DFT results

Formula & Symmetry & System & Theory & Result \\
\hline
Cs2SrSn2S4 & C2/m & - & BLYP & m$_{e}$* 0.44 mₑ \\
(100) Hg$_{2}$SeTe surface & P$\bar{4}$m2 & 15.7 Å film & DFT-PBEsol & CBM depth below vacuum 4.88 eV \\
Pb4S2SeTe & C2/m & (100) surface, 21.1 Å film & PET-OMat-S (machine-learned potential) & E$_{surf}$ 0.39 J/m2 \\
Be2Zn4TeSe5 & Cm & - & DFT-PBEsol & formation energy per atom -0.60 eV/atom \\